DFT results

ordered ZrAl0.5In0.5 (space group #139) (in the unit cell of Zr2ZnIn) was studied in BEEF-vdW, where its DOS within ~0.2 eV of EF equals 0.726 states/eV per atom and its ⟨vF⟩ equals 4.300 10⁵ m/s.
Ta4CuNi2 (space group Cmmm) was studied in LDA, where its DOS within ~0.2 eV of EF equals 0.980 states/eV per atom.
MoRh3Al2 (space group #123) was studied in HSE06, where its elastic tensor component C33 equals 399.4 GPa, its elastic tensor component C44 equals 163.1 GPa, its polycrystalline Poisson's ratio ν (Hill average) equals 0.254, its longitudinal acoustic velocity (polycrystalline average) equals 6.848 km s⁻¹, its transverse sound velocity vt of the polycrystalline aggregate equals 3.933 km s⁻¹ and its Debye characteristic temperature from elastic data equals 546.9 K.
InGaAlAs3 (space group Cm) was studied in HSE06, where its calculated min. direct gap equals 1.360 eV and its orientationally averaged effective hole mass (harmonic average) equals 0.180 m0.